Computed values

Meep, on r2SCAN predicts that PaCu4Al2 [I4/mmm] has an ER of the wire-grid polarizer (WGP) at 248 nm of 28.2 dB and a transmittance of the wire-grid polariser at a wavelength of 248 nm of 52 %.
r2SCAN meta-GGA predicts that orthorhombic GaNb<sub>5</sub>C<sub>2</sub> [Immm] has a rigidity modulus of 81 GPa and a Young's modulus of 217 GPa.
HSE06 hybrid DFT predicts that orthorhombic TiZnK<sub>2</sub>O<sub>4</sub> [Pca2<sub>1</sub>] has an average volume per atom of 16.1 Å3/atom.
Boltzmann equation in PET-MAD, on a structure that the potential relaxed and DFT didn't predicts that tetragonal Cu<sub>2</sub>LiPS<sub>4</sub> [I-42m] (temperature: 300) has an average lattice thermal conductivity at 300 K from the Boltzmann transport equation with a machine-learned potential of 5.11 W/mK, a lattice thermal conductivity along the most conductive direction at 300 K from the Boltzmann transport equation with a machine-learned potential of 5.28 W/mK, a lowest principal lattice thermal conductivity (LTC) at 300 K from a phonon BTE calculation with a machine learning potential (MLP) of 5.02 W/mK, a highest-to-lowest directional ratio of lattice thermal conductivity κ<sub>l</sub> at 300 K obtained by solving the BTE with a machine learning potential (MLP) of 1.05, a directionally averaged lattice thermal conductivity κ<sub>L</sub> of the isotopically pure crystal at 300 K from the phonon BTE with an ML potential of 5.15 W/mK and an avg. phonon linewidth/frequency (300 K, BTE, ML potential) of 3.83 %.
r2SCAN meta-GGA gives orthorhombic RhMoTi<sub>3</sub> [Cmcm] (remark: the magnetic order is undecided) a highest magnetic moment on any atom of 0.36 μ_B, a magnetization of 0.00 T, a spin polarization ratio at the Fermi energy (absolute value) of 0.00 % and an energy change from FM to the most stable non-FM ordering of -4 meV per magnetic atom.
r2SCAN+U gives magnesiochromite (Cr<sub>2</sub>MgO<sub>4</sub>) a magnetization M of 0.00 μB per atom.
r2SCAN+U gives Li2NiO3 [C2/m] a formation energy of -1.60 eV per atom.
r2SCAN+rVV10 gives thortveitite-type In<sub>2</sub>Ge<sub>2</sub>O<sub>7</sub> [C2/m] a formation energy of -1.89 eV per atom.
r2SCAN meta-GGA predicts that monoclinic RhCa<sub>3</sub>C<sub>4</sub> [C2/m] has a formation energy of -0.29 eV per atom.
vdW-DF-cx gives trigonal Mo<sub>2</sub>SeS<sub>3</sub> [P3m1] a density ρ of 5.59 g/cc and a formation energy ΔE<sub>cp</sub> relative to the most competing phases of 6 meV atom⁻¹.
r2SCAN meta-GGA gives tetragonal CuMn<sub>3</sub>Nd<sub>2</sub>Ge<sub>4</sub> [P-4m2] a rigidity modulus of 57 GPa and a Young's modulus of 140 GPa.
Eliashberg theory (on r2SCAN's linear response, with PBEsol's spin-orbit correction) predicts that monoclinic Ti<sub>3</sub>HfN [Pm] (spin-orbit: if heavy) has a superconducting transition temperature from isotropic Eliashberg theory of 0.0 K, an anisotropic Eliashberg Tc with the r2SCAN functional (incl. SOC correction, if any) of 0.0 K, an electron-phonon coupling strength of 0.22, a logarithmic average phonon frequency ω<sub>log</sub> in r2SCAN, including any spin-orbit correction of 23.2 meV, a γ (r2SCAN, with SOC correction if any) of 6.18 mJ/(mol K²) and a λ<sub>ep</sub>⟨(ħω)²⟩ in r²SCAN, including any correction for spin–orbit coupling of 196 meV².